At the r²SCAN level, Ti2V2In (I4/mmm) shows a real part of the dielectric function at 633 nm of 7.0 and an imaginary part of the dielectric function at 633 nm of 24.

At the r²SCAN level, BCu5Pt2 (Pbam, orthorhombic) shows a real part of the dielectric function at 633 nm of -6.1 and an imaginary part of the dielectric function at 633 nm of 18.

According to r²SCAN, Ba2Ni9B6 (R-3c) has a real part of the dielectric function at 633 nm of 0.05 and an imaginary part of the dielectric function at 633 nm of 17.

At the r²SCAN level, Fe4PtTi5 (P4/mmm, tetragonal) shows a real part of the dielectric function at 633 nm of 0.76 and an imaginary part of the dielectric function at 633 nm of 17.

At the r2SCAN+rVV10 level, La3NbSb5 (P63/mcm) shows a real part of the dielectric function at 633 nm of 3.0 and an imaginary part of the dielectric function at 633 nm of 17.

At the r²SCAN level, GeSr2 (P6_3/mmc, hexagonal) shows a real part of the dielectric function at 633 nm of 11 and an imaginary part of the dielectric function at 633 nm of 19.

At the r²SCAN level, Ag16Ba6N (Im-3m, cubic) shows a real part of the dielectric function at 633 nm of -6.3 and an imaginary part of the dielectric function at 633 nm of 10.

According to r²SCAN, Ag2Mg5 (C2/c, monoclinic) has a real part of the dielectric function at 633 nm of -28 and an imaginary part of the dielectric function at 633 nm of 19.

According to r²SCAN, CaCo2RhSi2 (Imma, orthorhombic) has a real part of the dielectric function at 633 nm of -0.79 and an imaginary part of the dielectric function at 633 nm of 18.

At the r²SCAN level, Ir3Rh2 (I4/mmm, tetragonal) shows a real part of the dielectric function at 633 nm of -29 and an imaginary part of the dielectric function at 633 nm of 40.

At the r²SCAN level, B3NbY (P2_1/m, monoclinic) shows a real part of the dielectric function at 633 nm of 1.6 and an imaginary part of the dielectric function at 633 nm of 20.

At the r²SCAN level, IrLa2MgSr (P4/mmm, tetragonal) shows a real part of the dielectric function at 633 nm of 0.18 and an imaginary part of the dielectric function at 633 nm of 15.

At the r²SCAN level, Ga3SnSr2 (Fmmm, orthorhombic) shows a real part of the dielectric function at 633 nm of 12 and an imaginary part of the dielectric function at 633 nm of 24.

According to r²SCAN, Pd4As (P-421c) has a real part of the dielectric function at 633 nm of -6.4 and an imaginary part of the dielectric function at 633 nm of 18.

At the r²SCAN level, BiMg5 (Pmmn, orthorhombic) shows a real part of the dielectric function at 633 nm of -23 and an imaginary part of the dielectric function at 633 nm of 21.

At the r²SCAN level, Co8Si (I4/mmm, tetragonal) shows a real part of the dielectric function at 633 nm of -11 and an imaginary part of the dielectric function at 633 nm of 25.

At the r²SCAN level, CuMgSc (P-62m, hexagonal) shows a real part of the dielectric function at 633 nm of -11 and an imaginary part of the dielectric function at 633 nm of 13.

According to r²SCAN, BaAu2Al2 (C2/c) has a real part of the dielectric function at 633 nm of -2.8 and an imaginary part of the dielectric function at 633 nm of 15.

At the r²SCAN level, Mo3Rh5 (Amm2, orthorhombic) shows a real part of the dielectric function at 633 nm of 0.20 and an imaginary part of the dielectric function at 633 nm of 45.

According to r²SCAN, InSrZn (Pnma, orthorhombic) has a real part of the dielectric function at 633 nm of -4.1 and an imaginary part of the dielectric function at 633 nm of 27.

At the r²SCAN level, AgCuN2Sr4 (Amm2, orthorhombic) shows a real part of the dielectric function at 633 nm of 1.8 and an imaginary part of the dielectric function at 633 nm of 13.

At the r²SCAN level, Y2MgIr5B2 (P4/mbm) shows a real part of the dielectric function at 633 nm of 6.6 and an imaginary part of the dielectric function at 633 nm of 22.

At the r²SCAN level, Mo6RbSe7 (R-3, rhombohedral) shows a real part of the dielectric function at 633 nm of 14 and an imaginary part of the dielectric function at 633 nm of 8.2.

At the r²SCAN level, Au6CaPd6 (Immm, orthorhombic) shows a real part of the dielectric function at 633 nm of -5.4 and an imaginary part of the dielectric function at 633 nm of 15.

According to r2SCAN+rVV10, Pd3Te4 (R-3m, rhombohedral) has a real part of the dielectric function at 633 nm of -18 and an imaginary part of the dielectric function at 633 nm of 17.

According to r²SCAN, EuFe2Si2 (I4/mmm, tetragonal) has a real part of the dielectric function at 633 nm of 2.9 and an imaginary part of the dielectric function at 633 nm of 18.

At the r²SCAN level, Ga10La2Ni (I4/mmm, tetragonal) shows a real part of the dielectric function at 633 nm of -2.7 and an imaginary part of the dielectric function at 633 nm of 33.

At the r²SCAN level, C3NTi4 (R-3m, rhombohedral) shows a real part of the dielectric function at 633 nm of 10 and an imaginary part of the dielectric function at 633 nm of 9.8.

At the r²SCAN level, N5ScTi4 (Immm, orthorhombic) shows a real part of the dielectric function at 633 nm of -6.3 and an imaginary part of the dielectric function at 633 nm of 2.7.

At the r²SCAN level, As2LaNi (P4/nmm, tetragonal) shows a real part of the dielectric function at 633 nm of -2.6 and an imaginary part of the dielectric function at 633 nm of 12.

At the r²SCAN level, Pt3Zn4 (R-3m) shows a real part of the dielectric function at 633 nm of -8.3 and an imaginary part of the dielectric function at 633 nm of 15.

At the r2SCAN+rVV10 level, Ac2INi2 (P-6m2, hexagonal) shows a real part of the dielectric function at 633 nm of 0.92 and an imaginary part of the dielectric function at 633 nm of 10.